DFT results

PBEsol gives YNbO4 [I-4m2] (-1% uniaxial strain along [110]) a ⟨ε⊥⟩ of 0.423 %.

PBEsol predicts that sodium copper selenide (NaCuSe) [P4/nmm] (+1.2% strain applied along the [110] axis) (remark: doubtful) has a ⟨ε⊥⟩ of -0.525 %.

PBE predicts that chromium nitride (CrN) [I4/mmm] (-2.4% strain applied along the [110] axis) has a ⟨ε⊥⟩ of 0.401 %.

PBEsol gives sodium barium bismuth oxide (NaBa4Bi3O) [I4/mcm] (+1% strain applied along the [001] axis) a ⟨ε⊥⟩ of -0.313 %.

PBEsol predicts that Chevrel phase Mo6CaS8 (-0.8% strain applied along the [0001] axis) has a ⟨ε⊥⟩ of 0.307 %.

PBE predicts that titanium vanadium oxide (Ti3VO8) [P-4m2] (+1.6% strain applied along the [001] axis) has a ⟨ε⊥⟩ of -0.461 %.

PBEsol gives intermetallic MoFeGa [I4mm] (+2.4% strain applied along the [001] axis) (remark: doubtful) a ⟨ε⊥⟩ of -0.972 %.

PBE+D3(BJ) gives ordered In0.5Ga0.5S0.5Se0.5 [P-6m2] (-3% strain applied along the [1-100] axis) a ⟨ε⊥⟩ of 0.788 %.

r2SCAN predicts that BaMnSb2 [I4/mmm] (+0.75% uniaxial strain along [110]) has a ⟨ε⊥⟩ of -0.198 %.

PBEsol gives intermetallic PtNi3Al4 [P4/mmm] (-3% strain applied along the [110] axis) a ⟨ε⊥⟩ of 1.180 %.

PBEsol predicts that intermetallic Mn6GaSn [P-6m2] (-1.6% strain applied along the [0001] axis) has a ⟨ε⊥⟩ of 0.364 %.

PBE predicts that tetragonal PbTiO3 [P4mm] (+1.5% uniaxial strain along [110]) has a ⟨ε⊥⟩ of -0.822 %.

PBE predicts that CdZnO2 [R3m] (+1% uniaxial strain along [0001]) has a ⟨ε⊥⟩ of -0.365 %.

PBEsol predicts that TiS [P63/mmc] (-1.6% uniaxial strain along [0001]) has a ⟨ε⊥⟩ of 0.571 %.

r²SCAN+D3(BJ) gives AlB5N6 [P-62m] (+1.5% uniaxial strain along [1-100]) a ⟨ε⊥⟩ of -0.272 %.

PBEsol predicts that ordered AlAs0.5Sb0.5 [R3m] (-1.5% strain applied along the [0001] axis) has a ⟨ε⊥⟩ of 0.348 %.